Computed values

Compound, System, Functional, Remark, Result
GaN (P63mc) with O on 1.39% of the N sites (6.1×10²⁰ cm⁻³), "periodic array of neutral dopants, at the undoped r2SCAN lattice, no spin-orbit coupling", TASK on r²SCAN geometries, not checked against measurements, "v_doped/v_undoped (band velocity at the Fermi surface, supercell folding corrected) 0.98; unfolded spectral weight at the Fermi wave vector k_F 93 %; O character of the band at the Fermi surface 2.0 %; contribution of the replaced host atom to the band at the Fermi surface before doping 0.9 %"
"Sn-doped Ge (Fd-3m, 3.12 at.% substitutional Sn, 1.4×10²¹ cm⁻³)", "neutral dopants arranged periodically, fixed undoped r2SCAN cell, without spin-orbit interaction, E_c evaluated at L", LAK on r²SCAN geometries, not checked against measurements, "doped-to-undoped conduction band velocity ratio at the filling level for one electron per dopant, corrected for supercell band folding 1; spectral weight of the unfolded conduction band at the level corresponding to one electron per dopant 97 %; fraction of conduction-band weight on tin at the level one electron per dopant would fill to 2.9 %; host CB weight on the substitution site before doping (at E_F for one electron per dopant) 3.1 %"
Ge (Fd-3m) with Pb on 1.56% of the Ge sites (6.8×10²⁰ cm⁻³), "periodic array of neutral dopants, at the undoped r2SCAN lattice, no spin-orbit coupling, conduction band edge taken at L", LAK on r²SCAN geometries, not checked against measurements, "doped-to-undoped conduction band velocity ratio at the filling level for one electron per dopant, corrected for supercell band folding 1; spectral weight of the unfolded conduction band at the level corresponding to one electron per dopant 98 %; fraction of conduction-band weight on lead at the level one electron per dopant would fill to 1.3 %; host CB weight on the substitution site before doping (at E_F for one electron per dopant) 1.6 %"
InGaZnO4 (R3m) with La on 25% of the In sites (3.1×10²¹ cm⁻³), "crystal with Ga and Zn in separate layers, periodic array of neutral dopants, at the undoped r2SCAN lattice, no spin-orbit coupling", HSE06 on r²SCAN geometries, not checked against measurements, "doped-to-undoped conduction band velocity ratio at the filling level for one electron per dopant, corrected for supercell band folding 1.03; spectral weight of the unfolded conduction band at the level corresponding to one electron per dopant 89 %; fraction of conduction-band weight on lanthanum at the level one electron per dopant would fill to 0.8 %; host CB weight on the substitution site before doping (at E_F for one electron per dopant) 5.7 %"
InGaZnO₄:Hf (R3m) at a doping concentration of 7.7×10²⁰ cm⁻³ (6.25% of Ga replaced), "gallium and zinc occupying different crystal layers, neutral dopant superlattice, r2SCAN cell parameters of the undoped host, SOC excluded", r²SCAN, not checked against measurements, "v_doped/v_undoped (band velocity at the Fermi surface, supercell folding corrected) 0.98; unfolded spectral weight at the Fermi wave vector k_F 99 %; Hf character of the band at the Fermi surface 0.6 %; contribution of the replaced host atom to the band at the Fermi surface before doping 1.0 %"
SiGe (F-43m) with Bi replacing 3.7% of the Ge atoms (8.7×10²⁰ cm⁻³), "atomically ordered alloy, neutral dopants on a regular lattice, r2SCAN cell of the dopant-free crystal, SOC off", LAK on r²SCAN geometries, not checked against measurements, "v_doped/v_undoped (band velocity at the Fermi surface, supercell folding corrected) 0.99; unfolded spectral weight at the Fermi wave vector k_F 92 %; Bi character of the band at the Fermi surface 6.5 %; contribution of the replaced host atom to the band at the Fermi surface before doping 2.0 %"
Fd-3m Ge_(1−x)Sb_x with x = 1.56% (6.8×10²⁰ substitutional Sb atoms per cm³), "neutral dopants arranged periodically, fixed undoped r2SCAN cell, without spin-orbit interaction, E_c evaluated at L", LAK on r²SCAN geometries, not checked against measurements, "v_doped/v_undoped (band velocity at the Fermi surface, supercell folding corrected) 1; unfolded spectral weight at the Fermi wave vector k_F 98 %; Sb character of the band at the Fermi surface 3.9 %; contribution of the replaced host atom to the band at the Fermi surface before doping 1.6 %"
InGaZnO₄:Al (R3m) at a doping concentration of 7.7×10²⁰ cm⁻³ (6.25% of In replaced), "gallium and zinc occupying different crystal layers, neutral dopant superlattice, r2SCAN cell parameters of the undoped host, SOC excluded", r²SCAN, not checked against measurements, "doped-to-undoped conduction band velocity ratio at the filling level for one electron per dopant, corrected for supercell band folding 0.99; spectral weight of the unfolded conduction band at the level corresponding to one electron per dopant 99 %; fraction of conduction-band weight on aluminum at the level one electron per dopant would fill to 0.4 %; host CB weight on the substitution site before doping (at E_F for one electron per dopant) 1.8 %"
SiGe (F-43m) with P replacing 1.56% of the Ge atoms (3.7×10²⁰ cm⁻³), "atomically ordered alloy, neutral dopants on a regular lattice, r2SCAN cell of the dopant-free crystal, SOC off", LAK on r²SCAN geometries, not checked against measurements, "v_doped/v_undoped (band velocity at the Fermi surface, supercell folding corrected) 0.96; unfolded spectral weight at the Fermi wave vector k_F 88 %; P character of the band at the Fermi surface 4.7 %; contribution of the replaced host atom to the band at the Fermi surface before doping 0.8 %"
InP (F-43m) with Mg on 6.25% of the In sites (1.2×10²¹ cm⁻³), "periodic array of neutral dopants, at the undoped r2SCAN+rVV10 lattice, no spin-orbit coupling", LAK on r²SCAN geometries, not checked against measurements, "v_doped/v_undoped (band velocity at the Fermi surface, supercell folding corrected) 0.94; unfolded spectral weight at the Fermi wave vector k_F 95 %; Mg character of the band at the Fermi surface 0.7 %; contribution of the replaced host atom to the band at the Fermi surface before doping 1.7 %"
Si (Fd-3m) with B on 1.85% of the Si sites (9.2×10²⁰ cm⁻³), "periodic array of neutral dopants, at the undoped r2SCAN lattice, no spin-orbit coupling", LAK on r²SCAN geometries, not checked against measurements, "v_doped/v_undoped (band velocity at the Fermi surface, supercell folding corrected) 1; unfolded spectral weight at the Fermi wave vector k_F 99 %; B character of the band at the Fermi surface 2.6 %; contribution of the replaced host atom to the band at the Fermi surface before doping 1.9 %"
InGaZnO₄:Ca (R3m) at a doping concentration of 7.7×10²⁰ cm⁻³ (6.25% of Zn replaced), "gallium and zinc occupying different crystal layers, neutral dopant superlattice, r2SCAN cell parameters of the undoped host, SOC excluded", TASK on r²SCAN geometries, not checked against measurements, "doped-to-undoped conduction band velocity ratio at the filling level for one electron per dopant, corrected for supercell band folding 0.99; spectral weight of the unfolded conduction band at the level corresponding to one electron per dopant 98 %; fraction of conduction-band weight on calcium at the level one electron per dopant would fill to 0.1 %; host CB weight on the substitution site before doping (at E_F for one electron per dopant) 0.5 %"
SnO2 (P42/mnm) with Cl on 3.12% of the O sites (1.7×10²¹ cm⁻³), "periodic array of neutral dopants, at the undoped r2SCAN lattice, site symmetry mm2, no spin-orbit coupling", TASK on r²SCAN geometries, "not checked against measurements; another form is close in energy, and other methods may prefer it", "v_doped/v_undoped (band velocity at the Fermi surface, supercell folding corrected) 0.97; unfolded spectral weight at the Fermi wave vector k_F 95 %; Cl character of the band at the Fermi surface 2.0 %; contribution of the replaced host atom to the band at the Fermi surface before doping 1.5 %"
"As-substituted 4H-SiC (P63mc, 2.78% of Si atoms replaced, dopant density 1.3×10²¹ cm⁻³)", "ordered neutral k-site dopants, 4 C neighbors, undoped-host lattice (r2SCAN), site sym. 3m, w/o SOC", r²SCAN, "not checked against measurements; another form is close in energy, and other methods may prefer it", "v_doped/v_undoped (band velocity at the Fermi surface, supercell folding corrected) 0.97; unfolded spectral weight at the Fermi wave vector k_F 93 %; As character of the band at the Fermi surface 6.8 %; contribution of the replaced host atom to the band at the Fermi surface before doping 1.9 %"
"Ga-substituted 4H-SiC (P63mc, 6.25% of Si atoms replaced, dopant density 3.0×10²¹ cm⁻³)", "periodic supercell, dopant charge state q = 0, h site next to 4 C, undoped r2SCAN cell parameters, site point group 3m, SOC not included", TASK on r²SCAN geometries, "not checked against measurements; another form is close in energy, and other methods may prefer it; its carriers are neither clearly free nor bound", "band velocity relative to the undoped band's (corrected for the array's band folding, valence band, at the level that one hole per dopant would reach) 0.88; spectral weight remaining in the unfolded VB where the Fermi level would lie for one hole per dopant 59 %; share of the band on Ga (valence band, at the level that one hole per dopant would reach) 13 %; share of the band on the replaced atom before doping (valence band, at the level that one hole per dopant would reach) 1.7 %"
Fd-3m Si_(1−x)Tl_x with x = 1.56% (7.7×10²⁰ substitutional Tl atoms per cm³), "periodically doped with neutral impurities, r2SCAN cell parameters from before doping, excluding SOC", LAK on r²SCAN geometries, "not checked against measurements; the mass is rough, as the band is strongly mixed", "v_doped/v_undoped (band velocity at the Fermi surface, supercell folding corrected) 0.95"
InGaZnO₄ (R3m) containing 3.1×10²¹ cm⁻³ of Tl_In defects (25% of In sites), "gallium and zinc occupying different crystal layers, neutral dopant superlattice, r2SCAN cell parameters of the undoped host, SOC excluded", HSE06 on r²SCAN geometries, not checked against measurements, "doped-to-undoped conduction band velocity ratio at the filling level for one electron per dopant, corrected for supercell band folding 0.99; spectral weight of the unfolded conduction band at the level corresponding to one electron per dopant 75 %; fraction of conduction-band weight on thallium at the level one electron per dopant would fill to 27 %; host CB weight on the substitution site before doping (at E_F for one electron per dopant) 5.7 %"
GaN in the P63mc structure containing 9.2×10²⁰ silicon impurities per cubic centimeter on 2.08% of the gallium lattice positions, "periodically doped with neutral impurities, r2SCAN cell parameters from before doping, excluding SOC", r²SCAN, not checked against measurements, "v_doped/v_undoped (band velocity at the Fermi surface, supercell folding corrected) 0.99; unfolded spectral weight at the Fermi wave vector k_F 99 %; Si character of the band at the Fermi surface 0.5 %; contribution of the replaced host atom to the band at the Fermi surface before doping 0.7 %"
Fd-3m Si_(1−x)Ge_x with x = 0.781% (3.9×10²⁰ substitutional Ge atoms per cm³), "periodically doped with neutral impurities, r2SCAN cell parameters from before doping, excluding SOC", LAK on r²SCAN geometries, not checked against measurements, "doped-to-undoped conduction band velocity ratio at the filling level for one electron per dopant, corrected for supercell band folding 1; spectral weight of the unfolded conduction band at the level corresponding to one electron per dopant 100 %; fraction of conduction-band weight on germanium at the level one electron per dopant would fill to 0.9 %; host CB weight on the substitution site before doping (at E_F for one electron per dopant) 0.8 %"
2H-WSe₂ (space group P63/mmc) doped with 2.0×10²¹ cm⁻³ niobium occupying 12.5% of the tungsten sites, "layered bulk, neutral dopants in a periodic supercell, undoped r2SCAN+rVV10 lattice parameters, without SOC", TASK on r²SCAN+rVV10 geometries, not checked against measurements, "v_doped/v_undoped (band velocity at the Fermi surface, supercell folding corrected) 0.97; unfolded spectral weight at the Fermi wave vector k_F 89 %; Nb character of the band at the Fermi surface 13 %; contribution of the replaced host atom to the band at the Fermi surface before doping 9.5 %"
SnO₂ (P42/mnm) heavily doped with Ge to 1.7×10²¹ cm⁻³ (6.25% substitution of Sn), "periodically doped with neutral impurities, r2SCAN cell parameters from before doping, excluding SOC", HSE06 on r²SCAN geometries, not checked against measurements, "doped-to-undoped conduction band velocity ratio at the filling level for one electron per dopant, corrected for supercell band folding 1; spectral weight of the unfolded conduction band at the level corresponding to one electron per dopant 99 %; fraction of conduction-band weight on germanium at the level one electron per dopant would fill to 3.7 %; host CB weight on the substitution site before doping (at E_F for one electron per dopant) 3.3 %"
beta-Ga₂O₃ (C2/m) containing 1.6×10²¹ scandium atoms per cubic centimeter in place of 4.17% of its gallium atoms, "charge-neutral periodic doping, site bonded to 6 oxygen atoms, cell fixed to the undoped r2SCAN lattice, dopant site symmetry m, no spin-orbit interaction", HSE06 on r²SCAN geometries, not checked against measurements, "doped-to-undoped conduction band velocity ratio at the filling level for one electron per dopant, corrected for supercell band folding 0.99; spectral weight of the unfolded conduction band at the level corresponding to one electron per dopant 97 %; fraction of conduction-band weight on scandium at the level one electron per dopant would fill to 0.5 %; host CB weight on the substitution site before doping (at E_F for one electron per dopant) 2.1 %"
Si₃Ge (P-4m2) at a substitutional B doping level of 1.5×10²¹/cm³ (12.5% of Ge positions), "atomically ordered alloy, neutral dopants on a regular lattice, r2SCAN cell of the dopant-free crystal, SOC off", HSE06 on r²SCAN geometries, not checked against measurements, "v_doped/v_undoped (band velocity at the Fermi surface, supercell folding corrected) 1; unfolded spectral weight at the Fermi wave vector k_F 97 %; B character of the band at the Fermi surface 3.0 %; contribution of the replaced host atom to the band at the Fermi surface before doping 4.2 %"
InGaZnO₄:Nb (R3m) at a doping concentration of 7.7×10²⁰ cm⁻³ (6.25% of Ga replaced), "crystalline, Ga and Zn in distinct layers, ordered neutral dopants, lattice constants fixed at pristine r2SCAN values, dopant site symmetry m, SOC neglected", LAK on r²SCAN geometries, "not checked against measurements; another form is close in energy, and other methods may prefer it", "v_doped/v_undoped (band velocity at the Fermi surface, supercell folding corrected) 0.97; unfolded spectral weight at the Fermi wave vector k_F 97 %; Nb character of the band at the Fermi surface 1.1 %; contribution of the replaced host atom to the band at the Fermi surface before doping 1.0 %"
SnO₂ (P42/mnm) heavily doped with H to 1.7×10²¹ cm⁻³ (3.12% substitution of O), "periodically doped with neutral impurities, r2SCAN cell parameters from before doping, excluding SOC", r²SCAN, "not checked against measurements; the mass is rough, as the band is strongly mixed", "v_doped/v_undoped (band velocity at the Fermi surface, supercell folding corrected) 0.72"
In₂O₃ (Ia-3) doped with thallium to 9.5×10²⁰ cm⁻³ (3.12% of the indium sites), "ordered array of neutral impurities, 6 nearest-neighbor O, pure host's r2SCAN lattice, local symmetry 2, spin-orbit coupling neglected", TASK on r²SCAN geometries, "not checked against measurements; another form is close in energy, and other methods may prefer it", "doped-to-undoped conduction band velocity ratio at the filling level for one electron per dopant, corrected for supercell band folding 0.94; spectral weight of the unfolded conduction band at the level corresponding to one electron per dopant 82 %; fraction of conduction-band weight on thallium at the level one electron per dopant would fill to 15 %; host CB weight on the substitution site before doping (at E_F for one electron per dopant) 1.7 %"
"Bi-doped 3C-SiC (F-43m, 4.5×10²⁰ cm⁻³, 0.926% of Si sites substituted)", "periodically doped with neutral impurities, r2SCAN cell parameters from before doping, excluding SOC", LAK on r²SCAN geometries, not checked against measurements, "v_doped/v_undoped (band velocity at the Fermi surface, supercell folding corrected) 0.99; unfolded spectral weight at the Fermi wave vector k_F 99 %; Bi character of the band at the Fermi surface 1.9 %; contribution of the replaced host atom to the band at the Fermi surface before doping 0.7 %"
InP (F-43m) with Ge replacing 3.12% of the P atoms (6.1×10²⁰ cm⁻³), "ordered neutral dopants, r2SCAN+rVV10 lattice parameters of the pristine host, spin-orbit coupling neglected", r²SCAN, not checked against measurements, "v_doped/v_undoped (band velocity at the Fermi surface, supercell folding corrected) 1; unfolded spectral weight at the Fermi wave vector k_F 70 %; Ge character of the band at the Fermi surface 12 %; contribution of the replaced host atom to the band at the Fermi surface before doping 2.3 %"
"InAs:Y (F-43m, [Y] = 1.1×10²¹ cm⁻³, 6.25% of the In sublattice)", "ordered neutral dopants, r2SCAN+rVV10 lattice parameters of the pristine host, spin-orbit coupling neglected", HSE06 on r²SCAN geometries, not checked against measurements, "doped-to-undoped conduction band velocity ratio at the filling level for one electron per dopant, corrected for supercell band folding 1.02; spectral weight of the unfolded conduction band at the level corresponding to one electron per dopant 85 %; fraction of conduction-band weight on yttrium at the level one electron per dopant would fill to 4.2 %; host CB weight on the substitution site before doping (at E_F for one electron per dopant) 3.3 %"
Fd-3m Si_(1−x)Sn_x with x = 0.463% (2.3×10²⁰ substitutional Sn atoms per cm³), "periodically doped with neutral impurities, r2SCAN cell parameters from before doping, excluding SOC", LAK on r²SCAN geometries, not checked against measurements, "doped-to-undoped conduction band velocity ratio at the filling level for one electron per dopant, corrected for supercell band folding 1; spectral weight of the unfolded conduction band at the level corresponding to one electron per dopant 99 %; fraction of conduction-band weight on tin at the level one electron per dopant would fill to 0.7 %; host CB weight on the substitution site before doping (at E_F for one electron per dopant) 0.5 %"
ZnO in the P63mc structure containing 8.8×10²⁰ molybdenum impurities per cubic centimeter on 2.08% of the zinc lattice positions, "periodically doped with neutral impurities, r2SCAN cell parameters from before doping, excluding SOC", LAK on r²SCAN geometries, not checked against measurements, "v_doped/v_undoped (band velocity at the Fermi surface, supercell folding corrected) 0.96; unfolded spectral weight at the Fermi wave vector k_F 95 %; Mo character of the band at the Fermi surface 1.9 %; contribution of the replaced host atom to the band at the Fermi surface before doping 0.9 %"
3C-SiC (F-43m) with Sb on 1.56% of the Si sites (7.6×10²⁰ cm⁻³), "periodic array of neutral dopants, at the undoped r2SCAN lattice, no spin-orbit coupling", LAK on r²SCAN geometries, not checked against measurements, "v_doped/v_undoped (band velocity at the Fermi surface, supercell folding corrected) 1; unfolded spectral weight at the Fermi wave vector k_F 99 %; Sb character of the band at the Fermi surface 4.9 %; contribution of the replaced host atom to the band at the Fermi surface before doping 1.2 %"